Simulation summary

Within DFT (PBEsol), a neutral gallium vacancy in GaTi₃ (space group Pm-3n) (32-atom cell, Ga-rich) is found to have an E_f of 3.9 eV. ZnRu₂Cr (space group P4/mmm) was studied in PBEsol+DMFT, where its maximum long-time d-shell magnetic moment in the paramagnetic phase equals 0.537 μB and its maximum instantaneous local moment of a d shell equals 2.031 μB. a Pt₃CaP(100) slab (space group I4mm) (4.0 Å film) was studied in DFT (PBEsol), where its N(E) within ~0.2 eV of E_F equals 0.490 states/eV per atom. a CuBaSe₂(001) slab (space group P4/nmm) (9.4 Å film) was studied in HSE12s, where its calculated bandgap equals 0.0 eV. Within r2SCAN+SOC, a Ru₂LaSiAs(100) slab (space group I4mm) (10.5 Å film) is found to have a workfunction of 4.0 eV. Ir substituting for Nb in a sheet of PdNb2Te6 (1 in 6) was studied in HSE06 hybrid DFT, where its N(E) within ~0.4 eV of E_F equals 0.170 states/eV per atom. Within DFT (PBEsol), a neutral Se vacancy (site 4 of 6) in Mg3Cd5Se8 (space group Pm) (32-atom cell, from the pure elements) is found to have an E_f of 3.0 eV. Within optPBE-vdW, a Ti₂Se₃(10-11) slab (space group R-3c) (10.3 Å film) is found to have a calculated bandgap of 0.0 eV.